## Si (Fd-3m), zirconium replacing silicon at the intrinsic stacking fault on the (111) plane, net charge 0 e
HSE06 on r2SCAN geometries (VASP) results
remark: not checked against measurements; a lower structure may be missing
ΔE_seg (site adjacent to the fault plane, nearest position, negative = segregation favored): -0.510 eV
segregation energy at the lowest-energy site near the fault (negative = bound): -0.518 eV

## beta-Si3N4, complex of Si-site Al and Si-site C, charge 0, spin 1/2, about C1 symmetry, nucleus: N with 2 Si at 1.72 Å, with the most spin
r2SCAN on HSE06 geometries results
remark: in a test radical the isotropic part was over 25% off the all-electron value
isotropic hyperfine parameter A_iso of ¹⁴N: 46.3 MHz
¹⁴N dipolar HFCC A_dip (A∥ = A_iso + 2A_dip): 35.4 MHz

## monoclinic HfO2, Hf-site Fe, charge 0, spin 2, about C1 symmetry, nucleus: O with 1 Fe at 2.06 Å and 3 Hf at 2.17 to 2.42 Å, 2.06 Å from the atom with the most spin
r2SCAN on HSE06 geometries results
remark: the ground state is unsure
¹⁷O quadrupole coupling constant: -3.86 MHz
atomic spin population (Voronoi partitioning): 0.021 electrons

## thermal ALD of Al3Ta on Al-terminated Al3Ta(110) from Ta((CH3)3CN)(N(CH3)2)3, then Al(CH3)3, then H2, doses: 10 Pa for 2 s then 100 Pa for 10 s then 100 Pa for 10 s, with 5 s purges
a mean-field microkinetic model on rev-vdW-DF2 (worse than guessing on published processes) results
remark: this model missed its lab check; growth from the precursor alone may be false; the model has no sink for the precursor's carbon, so any that stays limits growth; no growth of Al3Ta, with solid TaC favoured; that may be false, as this functional puts deposition too far uphill; not yet steady
net growth per cycle of aluminum at a deposition temperature of 200 °C: -0.0085 atoms/nm²
net growth per cycle of tantalum at a deposition temperature of 200 °C: 0.00 atoms/nm²

## gas-phase ion-pair formation e⁻ + HfCp(OMe)2 → Hf(OMe)2⁺ + Cp⁻ + e⁻
B2GP-PLYP-D3(BJ)//ωB97X-D3(BJ) results
remark: not checked against measurements
minimum energy thermochemically required for the reaction at 0 K: 8.55 eV

## non-crystalline InGaZnO4, Zn atom (bonded to 4 O at 1.93 to 2.07 Å), pristine, quenched model 8
LAK on r2SCAN geometries results
remark: such values missed their lab check; a learned potential made the glass
C_Q(⁶⁷Zn): 18.8 MHz

## AlMe3 adsorbed on bare InAs(110), coverage 0.64 per nm², intact
HSE06-D3//r2SCAN+rVV10 results
remark: the same calculation in r2SCAN+rVV10 missed its lab check; counts from the monomer, though the vapour can be largely dimers
adsorption energy (negative if bound): -1.40 eV

## hydroxylated monoclinic ZrO2(-111), with 4.5 bridging OH per nm², N atom (in C6H18N3O3Zr; bonded to 2 C and Zr, and to Zr of the surface; one of 2 alike) of the adsorbed product of the step O-Zr(NMe2)3* + O3 → O-Zr(NMe2)2(NMeCH2-OOOH)* (earlier: Zr(NMe2)4 binds at O-H and loses NMe2 as HNMe2), coverage 0.75 per nm²
r2SCAN on r2SCAN+rVV10 geometries results
remark: the product may have lower forms
Bader atomic charge q(N) in the electronic ground state: -1.30 e
Bader charge on N in the core-hole state, including the charge of the hole: -1.22 e
number of electrons gained by the adsorbate on core-hole formation from Bader analysis, which overestimates the charge transfer: 0.22
spread of the N 1s initial-state shifts across like atoms (highest minus lowest): 0.08 eV